First-principles data

| Formula | Symmetry | System | Method | Remark | Result |
|---|---|---|---|---|---|
| clean NiSi(010) surface (indexed in Pnma with b as the shortest axis) | - | C atom (bonded to H and 2 C, and to Ni of the surface; one of 2 alike) of intact adsorbed CoCp(CO)2, adsorbate coverage of 0.89 per nm² | r²SCAN on r²SCAN+rVV10 geometries | the thin slab distorts; the surface is metastable, as it has a lower form; partly dissociated, with a bond stretched by over 18%; a bond of the surface opens | Bader charge of C (ground state) -0.18 e; Bader charge of C (with the core hole, counting its charge) -1.22 e; adsorbate's gain of Bader electrons with the core hole (which overstates the charge transfer) 0.81; range of the initial-state C 1s shifts over the like atoms (highest less lowest) 0.07 eV |
| 3C-SiC | F-43m | vacancy of C next to interstitial H, 3C polytype, charge 0, spin 1/2, about C2v symmetry, nucleus: Si with 1 H at 1.63 Å and 3 C at 1.87 to 1.89 Å, with the most spin, mean of 2 alike | DD-PBE0 on HSE06 geometries | - | net spin on the atom (in its Voronoi cell) 0.198 electrons |
| amorphous In-Ga-Zn-O (In:Ga:Zn = 5:1:3) | - | O atom (bonded to 2 In and 2 Zn; 3.95 Å from the defect) at interstitial H (charge -1; as a hydroxyl; nearest metals Ga at 2.4 Å, Ga at 2.5 Å, In at 2.6 Å, Zn at 3.0 Å and In at 3.1 Å) | r²SCAN | such values missed their lab check; a learned potential made the glass; it may ionize in a larger cell; metals trap two of the electrons, and in HSE06 such forms are almost never as stable as charge +1; includes a lasting rearrangement of the glass | quadrupole coupling C_Q of ¹⁷O -2.47 MHz; field-gradient asymmetry η 0.59 |
| amorphous SiO2 surface with 4.1 OH groups per nm² | - | band of the bend of OH bonded to Si (mixed with the Si-O stretch of OH bonded to Si; the 3rd highest in wavenumber of 4 such; 2 modes per cell), slab model with a cell area of 1.5 nm² | HSE06-D3(BJ) | not checked against measurements; one small patch, and a learned potential made the glass | infrared intensity (per cell, field normal to the surface) 260 km/mol |
| SH⁻ formation from B(SH)2 by gas-phase DEA with loss of neutral B(SH) | - | - | B2GP-PLYP-D3(BJ)//ωB97X-D3(BJ) | not checked against measurements | thermochemical threshold energy at 0 K 1.33 eV |
| CH3NH2 adsorbed on CoSi(100) exposing both Co and Si atoms | - | - | optB88-vdW//rev-vdW-DF2 | the same calculation in rev-vdW-DF2 missed its lab check | adsorption energy (negative if bound) -1.45 eV; formation energy (against CH4(g), NH3(g) and H2(g)) -0.42 eV |
| CH3CO* dissociation to CH3C* + O* at the (111) surface of rhodium | - | - | rev-vdW-DF2 | - | C-O distance in the transition state (breaking bond) 1.87 Å; magnitude of the transition state's imaginary frequency (rigid slab) 524 cm-1; net Bader charge on the adsorbate in the transition state -0.66 e; zero-point correction to the forward barrier -0.07 eV |
| pristine Ru(0001) | - | reaction Ru(dmpd)2 → C14H21Ru* + H* (by C-H scission; Ru(dmpd)2 = bis(2,4-dimethylpentadienyl)ruthenium) at a full inhibitor layer of acetic acid (bound by AcOH → C2H3O2* + ½ H2; 7.6 per nm²), less one molecule per cell,, 10 Pa gas pressure, 1.57 nm² cell | transition-state theory on rev-vdW-DF2//r²SCAN+rVV10 | not checked against measurements; a product has no bond to the surface, and might desorb; with estimated vibrations | log10 of the reverse rate constant in s⁻¹ (250 °C) 2.8 |
| protolytic elimination of HBr from MoO2Br2 + CH3OH to form MoO2(CH3O)Br in the gas phase | - | - | r²SCAN-D4//ωB97X-D3(BJ) | the same calculation in ωB97M-V missed its lab check on transition metals' reaction enthalpies | reaction enthalpy at 298 K 5.5 kJ/mol |
| polar orthorhombic ZrO2 containing Ge on 6.25% of cation sites and uncompensated V_O on 1.56% of O sites | - | stress-free, one Zr30Ge2O63 SQS, monodomain, 1 = long axis, 3 = polarization direction with fluorite as the nonpolar reference | HSE | not checked against measurements | elastic constant C44 79 GPa; elastic constant C55 63 GPa; elastic constant C66 100 GPa |
| HfO2 | Pca2_1 | oxygen divacancy (V_O–V_O), charge -1, spin 1/2, on the O site with 4 Hf at a mean 2.18 Å and the O site with 4 Hf at a mean 2.18 Å, about C1 symmetry, nucleus: O with 3 Hf at 2.02 to 2.16 Å, 3.59 Å from the atom with the most spin | HSE | this charge is never the stable one; the electron may be partly the host's own | principal ¹⁷O hyperfine value (smallest in size) -9.31 MHz; principal ¹⁷O hyperfine value (middle in size) -9.39 MHz; principal ¹⁷O hyperfine value (largest in size) -18.3 MHz; core-polarization part of the isotropic ¹⁷O hyperfine coupling 2.09 MHz |
| aqueous cleavage of the Si-H bond of Si-H on the dimer of a nine-atom cage cut from Si(100) and capped with H (a cluster model of silicon) by F⁻ | - | microsolvated by 3 extra waters, 1 mol/L etchant, associative route | ωB97M-V/SMD//B3LYP-D4 | this method missed its lab check | electronic energy of the product complex relative to the separated reactants -52.3 kJ/mol |